Computed values

Mg8S6TeSe [I-42m] by r²SCAN -> electron effective mass m* 0.31 m_e